Simulation summary

- BiTe4Tl3 in I4/mmm: DFT (PBEsol) density of states within about 0.2 eV of the Fermi energy 0.510 states/eV per atom
- B2 CoGa in Pm-3m: WC density of states within about 0.2 eV of the Fermi energy 0.707 states/eV per atom, mean Fermi velocity ⟨vF⟩ 2.475 10⁵ m/s
- AgHfPtZn in I-4m2: HISS+SOC density of states within about 0.2 eV of the Fermi energy 0.401 states/eV per atom, mean Fermi velocity ⟨vF⟩ 6.168 10⁵ m/s
- Rh4W in I4/m, at the lattice parameters of CrRh4: DFT (PBEsol) density of states within about 0.2 eV of the Fermi energy 1.092 states/eV per atom
- BGa2InSb4 in Pm: AM05 (remark: doubtful: the average over energy may be far from the value at the Fermi level itself, and can even change the other way) density of states within about 0.2 eV of the Fermi energy 0.058 states/eV per atom
- CrGeSr in P4/nmm: PBEsol+SOC (remark: not the ground state) density of states within about 0.2 eV of the Fermi energy 0.675 states/eV per atom, maximum atom-resolved spin moment 2.649 μB, maximum absolute m_orb over all atomic sites 0.011 μB
- Ca3InO in Pm-3m: HSE06 hybrid DFT density of states within about 0.2 eV of the Fermi energy 0.369 states/eV per atom
- MoVS3Te in P3m1: SCAN+rVV10 density of states within about 0.2 eV of the Fermi energy 0.133 states/eV per atom, spin polarization near the Fermi level -55.09 %, maximum atom-resolved spin moment 0.898 μB
- AuNb in Cmme: r2SCAN meta-GGA density of states within about 0.2 eV of the Fermi energy 0.608 states/eV per atom, mean Fermi velocity ⟨vF⟩ 5.146 10⁵ m/s
- AlMoTaTi in F-43m: HSE06 hybrid DFT (remark: doubtful: the average over energy may be far from the value at the Fermi level itself, and can even change the other way) density of states within about 0.2 eV of the Fermi energy 0.125 states/eV per atom
- GeNb3C3Sn in Amm2: DFT (PBEsol) density of states within about 0.2 eV of the Fermi energy 0.393 states/eV per atom, Voigt–Reuss–Hill shear modulus 28.14 GPa, Hill-averaged Young's modulus 78.82 GPa, Hill-averaged Poisson ratio 0.401, vL (polycrystal) 5.177 km/s, vt (polycrystal) 2.107 km/s
- Sr2N2Cl in C2/c, -1% biaxial strain in the (001) plane: DFT (PBEsol) density of states within about 0.2 eV of the Fermi energy 0.448 states/eV per atom, strain-induced change in total energy 1.255 meV per atom, mean biaxial stress (tension positive) -0.920 GPa
- IrRh2 in Immm: DFT-LDA density of states within about 0.2 eV of the Fermi energy 1.126 states/eV per atom, mean Fermi velocity ⟨vF⟩ 4.961 10⁵ m/s
- CaLaMg4 in Imm2, on the lattice of CaLaIn4: r2SCAN meta-GGA density of states within about 0.2 eV of the Fermi energy 1.051 states/eV per atom
- TeSe2 in Cmmm: r²SCAN+D3(BJ) density of states within about 0.2 eV of the Fermi energy 0.611 states/eV per atom, mean Fermi velocity ⟨vF⟩ 4.170 10⁵ m/s, relative energy E_rel (reference: C2 structure) 98.88 meV per atom
- Cd2Pt in Cmcm, at the lattice parameters of PtAg2: DFT (PBEsol) density of states within about 0.2 eV of the Fermi energy 0.302 states/eV per atom, orientationally averaged unscreened plasma frequency 7.348 eV, (ρλ)_avg over directions 9.783 10⁻¹⁶ Ω m²
- Hf2Mo2V in R-3m: r2SCAN meta-GGA density of states within about 0.2 eV of the Fermi energy 1.016 states/eV per atom
- C2Hf3N in I4/mmm: r²SCAN+rVV10+SOC density of states within about 0.2 eV of the Fermi energy 0.182 states/eV per atom
- Hf2Se4Te2Zr in P3m1, pressurized to 3 GPa: HSE12 density of states within about 0.2 eV of the Fermi energy 0.081 states/eV per atom
- Ti2GeC MAX phase in P63/mmc: r²SCAN+SOC density of states within about 0.2 eV of the Fermi energy 0.386 states/eV per atom
- AlCu2Ti in Fm-3m, ε_[110] = -3%, uniaxial: SCAN density of states within about 0.2 eV of the Fermi energy 0.389 states/eV per atom, mean Fermi velocity ⟨vF⟩ 5.309 10⁵ m/s
- MgSn5 in P-62m, +1.5% uniaxial strain along [0001]: optB88-vdW density of states within about 0.2 eV of the Fermi energy 0.536 states/eV per atom, axial stress under uniaxial loading (tensile positive) 0.698 GPa
- Al2C3Ta in P-3m1: HSE06 hybrid DFT density of states within about 0.2 eV of the Fermi energy 0.204 states/eV per atom, Voigt–Reuss–Hill shear modulus 117.6 GPa, Hill-averaged Young's modulus 302.5 GPa, second-order elastic constant C11 447.2 GPa, second-order elastic constant C12 149.2 GPa, second-order elastic constant C13 121.4 GPa
- MoNbW4 in C2/m, pressurized to 2 GPa: LAK density of states within about 0.2 eV of the Fermi energy 0.344 states/eV per atom